crystal & space group & system & method & remark & result \\
\hline
CaZn$_2$NSb & Pmmm & under 3 GPa pressure & GGA-PBEsol & - & electronic density of states near the Fermi level (within about 0.2 eV) 0.274 states/eV per atom \\
HgSnAsBi & R3m & at the lattice parameters of HgGeAsBi & LDA & - & electronic density of states near the Fermi level (within about 0.2 eV) 0.401 states/eV per atom; mean magnitude of the group velocity on the Fermi surface 4.966 10⁵ m/s \\
B1 GeC & - & +3% (001) biaxial strain, out-of-plane dimension fixed & GGA-PBEsol & - & electronic density of states near the Fermi level (within about 0.2 eV) 0.455 states/eV per atom; mean magnitude of the group velocity on the Fermi surface 7.040 10⁵ m/s; strain energy per atom 21.36 meV per atom; direction-averaged in-plane stress σ$_{ip}$ (positive for tension) 11.38 GPa \\
NaSn2As2 & R-3m & +1% biaxial strain in the (0001) plane, other dimensions held & BLYP & - & electronic density of states near the Fermi level (within about 0.2 eV) 0.382 states/eV per atom; strain energy per atom 1.425 meV per atom; direction-averaged in-plane stress σ$_{ip}$ (positive for tension) 0.765 GPa \\
MoSiC$_2$ & R3m & biaxial ε$_∥$ = -1.2%, (10$\bar{1}$0) plane & GGA-PBE & - & electronic density of states near the Fermi level (within about 0.2 eV) 0.407 states/eV per atom; mean magnitude of the group velocity on the Fermi surface 2.971 10⁵ m/s; strain energy per atom 4.395 meV per atom; direction-averaged in-plane stress σ$_{ip}$ (positive for tension) -4.878 GPa \\
TiMoAlC & P$\bar{6}$m2 & under 8 GPa pressure & GGA-PBEsol & - & electronic density of states near the Fermi level (within about 0.2 eV) 0.505 states/eV per atom \\
VReIr$_6$ & P$\bar{6}$m2 & biaxial ε$_∥$ = -0.75%, (10$\bar{1}$0) plane & GGA-PBE & - & electronic density of states near the Fermi level (within about 0.2 eV) 0.665 states/eV per atom; strain energy per atom 3.657 meV per atom; direction-averaged in-plane stress σ$_{ip}$ (positive for tension) -5.508 GPa \\
monoclinic IrPdNi₂Si₄ & Pm & - & BLYP & - & electronic density of states near the Fermi level (within about 0.2 eV) 0.273 states/eV per atom \\
MnCoPt4Al2 & R-3m & - & GGA-PBE & - & electronic density of states near the Fermi level (within about 0.2 eV) 0.793 states/eV per atom; spin polarization near the Fermi level -47.34 %; highest spin magnetic moment among all atomic sites 3.635 μB \\
Pd$_2$NiPtGe$_4$ & Pm & - & LDA & - & electronic density of states near the Fermi level (within about 0.2 eV) 0.310 states/eV per atom \\
1T-RhTe$_2$ & - & - & r2SCAN+rVV10 & - & electronic density of states near the Fermi level (within about 0.2 eV) 0.525 states/eV per atom; mean magnitude of the group velocity on the Fermi surface 6.535 10⁵ m/s \\
Ni$_2$GaBi & Pmc2$_1$ & uniaxial [001] strain of +2.4% & GGA-PBEsol & - & electronic density of states near the Fermi level (within about 0.2 eV) 0.360 states/eV per atom; strain energy per atom 0.973 meV per atom; σ$_{uniaxial}$ (tensile > 0) 0.826 GPa \\
orthorhombic Ni₆AlBi & Pmm2 & - & LDA & doubtful & electronic density of states near the Fermi level (within about 0.2 eV) 0.676 states/eV per atom \\
gamma-CuTi-type ZrAg & - & biaxial ε$_∥$ = -0.5%, (100) plane & r2SCAN+rVV10 & - & electronic density of states near the Fermi level (within about 0.2 eV) 0.539 states/eV per atom; mean magnitude of the group velocity on the Fermi surface 5.015 10⁵ m/s \\
rock-salt LaP & - & - & WC & doubtful & electronic density of states near the Fermi level (within about 0.2 eV) 0.099 states/eV per atom \\
ZrNbSi$_4$ & Amm2 & - & LAK & - & electronic density of states near the Fermi level (within about 0.2 eV) 0.389 states/eV per atom \\
HfW & R$\bar{3}$m & - & r²SCAN & - & electronic density of states near the Fermi level (within about 0.2 eV) 1.266 states/eV per atom; mean magnitude of the group velocity on the Fermi surface 4.703 10⁵ m/s; ΔE relative to P4/mmm 110.9 meV per atom \\
Zr$_2$SnC MAX phase & P6$_3$/mmc & - & GGA-PBEsol & - & electronic density of states near the Fermi level (within about 0.2 eV) 0.400 states/eV per atom \\
LaNi$_2$P$_2$ & I4/mmm & - & r2SCAN+rVV10 & - & electronic density of states near the Fermi level (within about 0.2 eV) 0.367 states/eV per atom \\
NaNiSe$_2$ & C2/c & +2% (001) biaxial strain, out-of-plane dimension fixed & GGA-PBEsol & - & electronic density of states near the Fermi level (within about 0.2 eV) 0.708 states/eV per atom; strain energy per atom 3.725 meV per atom; direction-averaged in-plane stress σ$_{ip}$ (positive for tension) 1.524 GPa \\
Hg5STe4 & I4/mmm & - & GGA-PBE & - & electronic density of states near the Fermi level (within about 0.2 eV) 0.593 states/eV per atom \\
B2 MgPd & - & - & GGA-PBEsol & - & electronic density of states near the Fermi level (within about 0.2 eV) 0.451 states/eV per atom; mean magnitude of the group velocity on the Fermi surface 7.835 10⁵ m/s; melting temperature T$_m$ 1632 K \\
1T-TiSe$_2$ & P$\bar{3}$m1 & biaxial ε$_∥$ = -1%, (0001) plane & r2SCAN+D3(BJ) & - & electronic density of states near the Fermi level (within about 0.2 eV) 0.243 states/eV per atom; mean magnitude of the group velocity on the Fermi surface 3.598 10⁵ m/s; strain energy per atom 2.281 meV per atom; direction-averaged in-plane stress σ$_{ip}$ (positive for tension) -1.548 GPa \\
Ti$_2$Pd$_3$AlBr$_2$ & I$\bar{4}$m2 & at the lattice parameters of Ti$_2$Pd$_3$AlI$_2$ & PBE+D3(BJ) & - & electronic density of states near the Fermi level (within about 0.2 eV) 0.788 states/eV per atom; spin polarization near the Fermi level 14.73 %; highest spin magnetic moment among all atomic sites 0.562 μB \\
HfSnS$_2$Te$_2$ & - & 2D sheet, uniaxial strain of +1.5% in the sheet plane, transverse to the shortest primitive vector & RPBE & - & electronic density of states near the Fermi level (within about 0.2 eV) 0.254 states/eV per atom \\
MoCr$_3$ & Cmmm & uniaxial [010] strain of +3% & r²SCAN & - & electronic density of states near the Fermi level (within about 0.2 eV) 0.665 states/eV per atom; mean magnitude of the group velocity on the Fermi surface 5.066 10⁵ m/s \\
InAl3As4 & P2/m & - & r2SCAN+D3(BJ) & - & electronic density of states near the Fermi level (within about 0.2 eV) 0.220 states/eV per atom \\
TiSSe & P3m1 & - & WC & - & electronic density of states near the Fermi level (within about 0.2 eV) 0.260 states/eV per atom; mean magnitude of the group velocity on the Fermi surface 3.704 10⁵ m/s \\
InB2N2P & P3m1 & - & r2SCAN+rVV10 & - & electronic density of states near the Fermi level (within about 0.2 eV) 0.121 states/eV per atom \\
BN & P$\bar{6}$m2 & relaxed from the WC structure type & r2SCAN+rVV10 & - & electronic density of states near the Fermi level (within about 0.2 eV) 0.201 states/eV per atom; mean magnitude of the group velocity on the Fermi surface 9.193 10⁵ m/s; single-crystal elastic constant C11 -2576 GPa; single-crystal elastic constant C12 3433 GPa; single-crystal elastic constant C13 1.97 GPa; single-crystal elastic constant C33 1141 GPa \\
Au$_3$SbBi$_2$ & P3m1 & - & PW91+SOC & - & electronic density of states near the Fermi level (within about 0.2 eV) 0.581 states/eV per atom \\
gamma-CuTi-type TiAg & - & biaxial ε$_∥$ = +1.6%, (110) plane & r²SCAN & - & electronic density of states near the Fermi level (within about 0.2 eV) 0.426 states/eV per atom; mean magnitude of the group velocity on the Fermi surface 3.896 10⁵ m/s; strain energy per atom 2.425 meV per atom; direction-averaged in-plane stress σ$_{ip}$ (positive for tension) 1.536 GPa \\